Formula & Symmetry & System & Method & Remark & Density of states within about 0.4 eV of the Fermi energy [states/eV per atom] \\
\hline
ReMo$_{3}$S$_{5}$Se$_{3}$ & Cm, monoclinic & +2.4% biaxial strain in the (100) plane & PBE+D3(BJ) & doubtful & 0.277 \\
Cu12Sn3Sb & Pmm2 & - & PBEsol & - & 0.237 \\